Calculated properties

Crystal & Symmetry & System & Theory & Result \\
\hline
Zr3Ir4 & R-3 & Mn_{Ir} center (14-fold site), 1-in-16 replacement & PBEsol+SOC & density of states within about 0.4 eV of the Fermi level 0.670 states/eV per atom; net spin moment of the cell 4.576 μB; largest spin moment on one atom 3.767 μB; largest orbital moment on one atom, in size 0.040 μB \\
NbPd5Ag2 & I4/mmm & - & HSEsol & density of states within about 0.4 eV of the Fermi level 0.337 states/eV per atom \\
Cu3AsSe4 & I-42m & Ru_{Cu} center (site 2 of 2), 1-in-12 replacement & DFT-HSE06 & density of states within about 0.4 eV of the Fermi level 0.207 states/eV per atom \\
Al2PAs & R-3m & Sb substituting for As, 12.5% Sb & DFT-PBEsol & density of states within about 0.4 eV of the Fermi level 0.317 states/eV per atom \\